First-principles data

r2SCAN-D4//ωB97X-D3(BJ) gives the gas-phase EI fragmentation pathway BHCl₂ + e⁻ → BCl₂ + H⁺ + 2e⁻ (remark: not checked against measurements) a 0 K thermochemical threshold energy of 17.82 eV.
PBE0-D3(BJ)//ωB97X-D3(BJ) gives the gas-phase dissociative ionization e⁻ + ZrCl(OMe)2 → Zr(OMe)2 + Cl⁺ + 2 e⁻ (remark: not checked against measurements; a ground state's spin is unsure) a 0 K thermochemical threshold energy of 18.43 eV.
CCSD(T)//ωB97X-D3(BJ) predicts that the gas-phase DEA reaction e⁻ + BiO → Bi⁻ + O (remark: not checked against measurements) has a 0 K thermochemical threshold energy of 2.59 eV.
r2SCAN-D4//ωB97X-D3(BJ) gives the gas-phase dissociative electron attachment e⁻ + MgCl(OEt) → Mg(OEt)⁻ + Cl (remark: not checked against measurements) a 0 K thermochemical threshold energy of 3.62 eV.
ωB97M-V//ωB97X-D3(BJ) gives dissociative electron ionisation of isolated Mo(CO)₃(PH₃) (products: Mo(CO)₃, PH₃⁺, 2 e⁻) (remark: not checked against measurements) a 0 K thermochemical threshold energy of 11.06 eV.
PBE0-D3(BJ)//ωB97X-D3(BJ) gives the gas-phase dissociative electron attachment e⁻ + InEt(hmds) → InEt + hmds⁻ (hmds: bis(trimethylsilyl)amido) (remark: not checked against measurements) a 0 K thermochemical threshold energy of -0.36 eV.
r2SCAN-D4//ωB97X-D3(BJ) predicts that the gas-phase dissociative electron attachment e⁻ + FeCp(SiH3)(CO) → FeCp(SiH3)⁻ + CO (remark: not checked against measurements) has a 0 K thermochemical threshold energy of 0.45 eV.
CCSD(T)//ωB97X-D3(BJ) predicts that neutral loss of NH₂ on electron ionization of gaseous WF₃(NH₂) (products: WF₃⁺ + NH₂ + 2 e⁻) (remark: not checked against measurements; a ground state's spin is unsure) has a 0 K thermochemical threshold energy of 12.32 eV.
ωB97M-V//ωB97X-D3(BJ) predicts that the gas-phase electron-impact dissociative ionization CoI + e⁻ → Co⁺ + I + 2e⁻ (remark: not checked against measurements; includes a large, rough spin-orbit shift) has a 0 K thermochemical threshold energy of 10.18 eV.
PBE0-D3(BJ)//ωB97X-D3(BJ) gives the gas-phase ion-pair formation e⁻ + Sn(CH2Ph)Cl3 → SnCl3⁻ + CH2Ph⁺ + e⁻ (remark: not checked against measurements) a 0 K thermochemical threshold energy of 5.58 eV.
r2SCAN-D4//ωB97X-D3(BJ) predicts that the gas-phase ion-pair formation e⁻ + BClBr2 → BClBr⁺ + Br⁻ + e⁻ (remark: not checked against measurements) has a 0 K thermochemical threshold energy of 8.17 eV.
PBE0-D3(BJ)//ωB97X-D3(BJ) gives the gas-phase ion-pair formation e⁻ + GaMe(CF3) → Ga(CF3)⁺ + CH3⁻ + e⁻ (remark: not checked against measurements) a 0 K thermochemical threshold energy of 9.79 eV.
r2SCAN-D4//ωB97X-D3(BJ) predicts that the gas-phase dissociative ionization e⁻ + Ru(EtCp)(CO) → Ru(EtCp)⁺ + CO + 2 e⁻ (remark: not checked against measurements) has a 0 K thermochemical threshold energy of 8.36 eV.
PBE0-D3(BJ)//ωB97X-D3(BJ) gives the gas-phase EI fragmentation pathway GeCl(NH₂)₂ + e⁻ → Ge(NH₂)₂ + Cl⁺ + 2e⁻ (remark: not checked against measurements) a 0 K thermochemical threshold energy of 15.11 eV.
r2SCAN-D4//ωB97X-D3(BJ) gives the dissociation of an isolated NbO₂Br molecule into NbO₂ and Br⁻ upon capture of a free electron (remark: not checked against measurements) a 0 K thermochemical threshold energy of 0.79 eV.
ωB97M-V//ωB97X-D3(BJ) gives the dissociation of an isolated CFClBrI molecule into CFBrI and Cl⁻ upon capture of a free electron (remark: not checked against measurements) a 0 K thermochemical threshold energy of -0.39 eV.